We ran r²SCAN and HSE06 on CaAgZnF6 [P42nm] (remark: has imaginary modes) and found that its ion-clamped dielectric constant is 2.52, its optical refractive index is 1.59, its n_max − n_min is 0.042, its optical reflectivity at photon energies below Eg is 0.052, its electronic polarizability is 10.0 Å³ per formula unit and its highest LO frequency of the IR-active modes is 517 1/cm.

When monoclinic Ga10PtSr3O20 [C2/m, No. 12] is calculated with HSE, the ion-clamped dielectric constant is 3.37, the optical refractive index is 1.83, the n_max − n_min is 0.076, the optical reflectivity at photon energies below Eg is 0.087 and the electronic polarizability is 46.5 Å³ per formula unit.

When MgRh2SnO6 [R3] is calculated with r²SCAN, the phonon frequency ω of the mode with the highest Raman intensity is 529 1/cm, the percent area of the most intense Raman band is 20, the Raman scattering efficiency of the most intense mode is 740 ×10⁻⁹ per cm per sr, the Raman scattering efficiency integrated over the whole spectrum is 3700 ×10⁻⁹ per cm per sr and the average electronic dielectric constant is 7.75.

We ran r²SCAN on tetragonal GaMnCu2Se4 [I-4, No. 82] and found that its phonon cutoff frequency is 239 1/cm, its phonon band centre is 152 1/cm, its Debye temperature from the mean phonon frequency is 291 K, its largest phonon band gap is 22 1/cm, its ZPVE is 28.2 meV/atom and its specific heat at constant volume at 298 K is 0.333 kJ/(kg K).

When p-type conduction in monoclinic GaCsHP3O10 [C2, No. 5] is calculated with r²SCAN + spin-orbit coupling (remark: The holes are so heavy that they may hop rather than move in bands, which the calculation assumes), the maximum power factor divided by relaxation time at 300 K is 9.7 ×10¹⁰ W/(m K² s), the maximum power factor divided by relaxation time at 600 K is 9.7 ×10¹⁰ W/(m K² s) and the maximum power factor divided by relaxation time at 900 K is 11 ×10¹⁰ W/(m K² s).

When Ag2NiF6 [P42/mnm] is calculated with r²SCAN+U, the dNN(Ni–F) is 1.91 Å and the dNN(Ag–F) is 2.09 Å.

We ran r²SCAN on theta-Al2Cu [I4/mcm, No. 140] (at 600 kelvin) and found that its frequency at 50% cumulative lattice thermal conductivity is 72 1/cm and its frequency at 90% cumulative lattice thermal conductivity is 196 1/cm.

When Pb2SnO4 [P42/mbc] is calculated with r²SCAN, the mean on-site interatomic force constant (IFC) for Pb is 161 N/m, the mean on-site interatomic force constant (IFC) for Sn is 391 N/m and the mean on-site interatomic force constant (IFC) for O is 174 N/m.

When p-type conduction in monoclinic In2MgTe2Se2 [C2, No. 5] is calculated with r²SCAN + spin-orbit coupling, the (S²σ/τ)_max at T = 300 K subject to abs(S) ≥ 100 μV/K is 6.9 ×10¹⁰ W/(m K² s).

When orthorhombic VTiO4 [Pmn2_1, No. 31] is calculated with r²SCAN+U, the phonon cutoff frequency is 885 1/cm, the highest long-wavelength LO phonon frequency ωLO is 873 1/cm, the phonon band centre is 400 1/cm, the Debye temperature from the mean phonon frequency is 767 K, the largest phonon band gap is 0 1/cm and the ZPVE is 74.4 meV/atom.

We ran r²SCAN+U on tetragonal MnAs2O4 [P4_2/mbc, No. 135] (at 300 kelvin) and found that its cubic-to-harmonic force ratio in percent at classical thermal displacements is 16, its percentage contribution of four-phonon processes to the scattering of heat-carrying phonons is 16 and its percentage of lattice thermal conductivity from wave-like tunnelling is 11.

We ran r²SCAN + spin-orbit coupling on electrons in LiTlHPO3 [C2] and found that its maximum power factor divided by relaxation time at 300 K is 11 ×10¹⁰ W/(m K² s), its maximum power factor divided by relaxation time at 600 K is 19 ×10¹⁰ W/(m K² s) and its maximum power factor divided by relaxation time at 900 K is 20 ×10¹⁰ W/(m K² s).